BaMgSbF₇ (P2₁/c); r2SCAN; r²SCAN energy gap without spin-orbit interaction 5.25 eV
C₁₁H₁₁NO₃S₂ (P-1); r2SCAN; r²SCAN energy gap without spin-orbit interaction 1.84 eV
K3Bi2V3O12 (C2/c); r2SCAN; r²SCAN energy gap without spin-orbit interaction 3.23 eV
NaBa₃TaO₆ (R-3c); r2SCAN; r²SCAN energy gap without spin-orbit interaction 3.90 eV
AgCu₃In₄Te₈ (P1); r2SCAN; r²SCAN energy gap without spin-orbit interaction 0.49 eV
C₁₅H₈N₂OS (P2₁); r2SCAN; r²SCAN energy gap without spin-orbit interaction 2.00 eV
Sr₃W₂O₉ (C2/c); r2SCAN; r²SCAN energy gap without spin-orbit interaction 3.32 eV
C3H7NS (P212121); r2SCAN; r²SCAN energy gap without spin-orbit interaction 2.90 eV
Cs₂Bi₂Al₂O₇ (P-3m1); r2SCAN; r²SCAN energy gap without spin-orbit interaction 3.81 eV
InGaWO6 (P-31c); r2SCAN; r²SCAN energy gap without spin-orbit interaction 3.09 eV
CaAgTeBr (R-3m); r2SCAN; r²SCAN energy gap without spin-orbit interaction 2.25 eV
Rb₂Na₄P₆O₁₈·6H₂O (P-1); r2SCAN; r²SCAN energy gap without spin-orbit interaction 5.90 eV
AgScTe2 (P-3m1); r2SCAN; r²SCAN energy gap without spin-orbit interaction 0.41 eV
Cd₂ZnSe₂S (Cmc2₁); r2SCAN; r²SCAN energy gap without spin-orbit interaction 1.52 eV
YSbO₄ (P2₁/c); r2SCAN; r²SCAN energy gap without spin-orbit interaction 3.33 eV
chalcopyrite lithium gallium telluride (I-42d); r2SCAN; r²SCAN energy gap without spin-orbit interaction 2.05 eV [measured: band gap 2.31 eV (chalcopyrite)]
AlSbTe₃ (P2₁/m); r2SCAN; r²SCAN energy gap without spin-orbit interaction 0.09 eV
Pt₂SnO₆ (C2/m); r2SCAN; r²SCAN energy gap without spin-orbit interaction 1.93 eV
FeAs₄ (C2/m); r2SCAN; r²SCAN energy gap without spin-orbit interaction 0.22 eV
KSrIrH₆ (F-43m); r2SCAN; r²SCAN energy gap without spin-orbit interaction 3.57 eV
Ca(XeF₂)₄(AsF₆)₂ (P2₁); r2SCAN; r²SCAN energy gap without spin-orbit interaction 3.48 eV
InSnICl₂ (P1); r2SCAN; r²SCAN energy gap without spin-orbit interaction 2.25 eV
SrBe₆ON₄ (C2/c); r2SCAN; r²SCAN energy gap without spin-orbit interaction 3.80 eV
Rb3Cd2Cl7 (I4/mmm); r2SCAN; r²SCAN energy gap without spin-orbit interaction 3.24 eV
CaTi₂O₅ (Cmcm); r2SCAN; r²SCAN energy gap without spin-orbit interaction 3.19 eV
Ce₃CrN₆ (Cmc2₁); r2SCAN; r²SCAN energy gap without spin-orbit interaction 1.44 eV
TlSr₂Nb₃O₁₀ (P4/mmm); r2SCAN; r²SCAN energy gap without spin-orbit interaction 1.96 eV
InSe (Pnnm); r2SCAN; r²SCAN energy gap without spin-orbit interaction 0.90 eV [measured: InSe (phase not stated): band gap 1.3 eV (298 K, direct, bulk)]
ordered Al₂CSe₀.₅S₀.₅ (I-4); r2SCAN; r²SCAN energy gap without spin-orbit interaction 1.87 eV
Ca₃In₂As₄ (Pnnm); r2SCAN; r²SCAN energy gap without spin-orbit interaction 0.68 eV
ordered CaSe₀.₈S₀.₂ (Immm); r2SCAN; r²SCAN energy gap without spin-orbit interaction 2.50 eV
SrCa₂CdF₈ (Pmmm); r2SCAN; r²SCAN energy gap without spin-orbit interaction 5.89 eV